Calculated properties

Ba3Ru2O7 (space group I4/mmm) was studied in DFT-r2SCAN, where its ρ × λ equals 33.3 10⁻¹⁶ Ω m², its ρλ along the best axis equals 22.3 10⁻¹⁶ Ω m² and its signed spin polarisation of the current (majority +, minority −) equals -59 %.
B2 ZrZn was studied in DFT-r2SCAN, where its ρ × λ equals 59.1 10⁻¹⁶ Ω m², its ρλ along the best axis equals 59.1 10⁻¹⁶ Ω m², its ρλ along the worst axis equals 59.1 10⁻¹⁶ Ω m² and its signed spin polarisation of the current (majority +, minority −) equals 0.00 %.